First-principles data

* Cl6NiRa (space group R-3m), with the lattice vectors of RaPdCl6: HSE06 computed bandgap 1.45 eV